Computed values

## BaPb3Se4 in Cmmm
r2SCAN results
lowest q = 0 optical phonon frequency ν_opt (minus sign if imaginary): -44.32 cm⁻¹

## MoCu2Ni in P4/mmm
PBEsol results
lowest q = 0 optical phonon frequency ν_opt (minus sign if imaginary): 85.78 cm⁻¹

## Mg6Tl2N in Fm-3m
PET-OMAD-S (machine-learned potential) results
lowest q = 0 optical phonon frequency ν_opt (minus sign if imaginary): 61.32 cm⁻¹

## SrMgZn2F8 in Cmmm, +1.6% biaxial strain in the (001) plane
PBEsol results
lowest q = 0 optical phonon frequency ν_opt (minus sign if imaginary): 51.44 cm⁻¹
mean clamped-ion dielectric constant: 2.316
orientationally averaged refractive index in the long-wavelength limit: 1.522

## Sr2As2O2Te3 in C2/m
r2SCAN results
lowest q = 0 optical phonon frequency ν_opt (minus sign if imaginary): -62.23 cm⁻¹

## BaCd2Pb3S6 in C2/m
PBEsol results
lowest q = 0 optical phonon frequency ν_opt (minus sign if imaginary): -30.12 cm⁻¹

## KIn4 in I4/mmm
HSEsol results
lowest q = 0 optical phonon frequency ν_opt (minus sign if imaginary): 41.08 cm⁻¹

## KLiCu2Br4 in I222, +1% uniaxial strain along [010]
HSE06 results
lowest q = 0 optical phonon frequency ν_opt (minus sign if imaginary): 31.40 cm⁻¹

## Sb2S3 in P21/c, +1.6% isotropic strain within the (010) plane
r2SCAN+D3(BJ) results
lowest q = 0 optical phonon frequency ν_opt (minus sign if imaginary): 28.00 cm⁻¹

## Mg2LaS3 in P-3m1
HSE06 results
lowest q = 0 optical phonon frequency ν_opt (minus sign if imaginary): 107.4 cm⁻¹

## RuCoPbO6 in P312
HSE06 results
remark: doubtful
lowest q = 0 optical phonon frequency ν_opt (minus sign if imaginary): 115.3 cm⁻¹

## Hg2Al in P63mc
PBEsol results
lowest q = 0 optical phonon frequency ν_opt (minus sign if imaginary): 50.20 cm⁻¹

## MgAg2SiTe4 in I-42m, -1% isotropic strain within the (100) plane
PBEsol results
lowest q = 0 optical phonon frequency ν_opt (minus sign if imaginary): 26.55 cm⁻¹

## NbTi3Si4 in Pmm2
PBEsol results
lowest q = 0 optical phonon frequency ν_opt (minus sign if imaginary): 100.1 cm⁻¹

## Sn3Si7 in I-4m2, under biaxial strain of -1.5% in the (001) plane, other dimensions fixed
PBEsol results
lowest q = 0 optical phonon frequency ν_opt (minus sign if imaginary): 21.28 cm⁻¹

## Ba2Sb in I4/mmm, -1.5% axial strain along [110] at fixed cross-section
PBEsol results
lowest q = 0 optical phonon frequency ν_opt (minus sign if imaginary): 14.42 cm⁻¹

## RbHI2 in I4/mcm
sX-LDA results
lowest q = 0 optical phonon frequency ν_opt (minus sign if imaginary): 21.91 cm⁻¹

## MgLuNO in Pmc21, using the MgLaNO cell parameters
PBEsol results
lowest q = 0 optical phonon frequency ν_opt (minus sign if imaginary): 91.70 cm⁻¹
mean clamped-ion dielectric constant: 5.027
orientationally averaged refractive index in the long-wavelength limit: 2.242

## D022 VPd3 in I4/mmm, -2% isotropic strain within the (001) plane
MEAM (force field) results
lowest q = 0 optical phonon frequency ν_opt (minus sign if imaginary): 155.1 cm⁻¹

## Ca3ZnSn2 in P4/mmm
HSE06 results
lowest q = 0 optical phonon frequency ν_opt (minus sign if imaginary): 59.37 cm⁻¹

## In2MnZnF6 in Fm-3m, +1% biaxial strain in the (110) plane
r2SCAN results
lowest q = 0 optical phonon frequency ν_opt (minus sign if imaginary): -43.64 cm⁻¹

## YLaAl2O6 in R-3
r2SCAN results
lowest q = 0 optical phonon frequency ν_opt (minus sign if imaginary): 116.6 cm⁻¹
mean clamped-ion dielectric constant: 3.355
orientationally averaged refractive index in the long-wavelength limit: 1.832
birefringence n∥ − n⊥ relative to the optic axis: 0.055

## AgCuAl in Fmmm
PBEsol results
lowest q = 0 optical phonon frequency ν_opt (minus sign if imaginary): 49.52 cm⁻¹

## HfZrCu in I4mm
PBEsol results
lowest q = 0 optical phonon frequency ν_opt (minus sign if imaginary): 134.4 cm⁻¹
phonon-induced electrical resistivity parallel to the basal plane at 300 K: 24.66 μΩ·cm
c-axis electron-phonon resistivity at 300 K: 31.98 μΩ·cm
electron-phonon coupling strength λ: 0.350
electron mean free path at 300 K: 6.927 nm

## Y5LuN6 in C2/m
PBEsol results
lowest q = 0 optical phonon frequency ν_opt (minus sign if imaginary): 123.2 cm⁻¹

## TiIrBi in F-43m, P = 2 GPa
HSE06 results
lowest q = 0 optical phonon frequency ν_opt (minus sign if imaginary): 173.2 cm⁻¹

## BaAu2BP in I4mm
HSE06 results
lowest q = 0 optical phonon frequency ν_opt (minus sign if imaginary): 37.74 cm⁻¹

## Ti2CrH2 in I4/mmm
r2SCAN results
lowest q = 0 optical phonon frequency ν_opt (minus sign if imaginary): 190.6 cm⁻¹

## Nb2S in P4/nmm
HSE06+D3(BJ) results
lowest q = 0 optical phonon frequency ν_opt (minus sign if imaginary): 75.10 cm⁻¹

## Sn2PbSi5 in Cmm2
GFN1-xTB (tight binding) results
lowest q = 0 optical phonon frequency ν_opt (minus sign if imaginary): 37.20 cm⁻¹

## Zr2Sn3S4Se6 in P3m1
r2SCAN+D3(BJ) results
lowest q = 0 optical phonon frequency ν_opt (minus sign if imaginary): 13.19 cm⁻¹

## Sr3Ca2Bi2O2 in P-4m2
HSE06 results
lowest q = 0 optical phonon frequency ν_opt (minus sign if imaginary): -54.32 cm⁻¹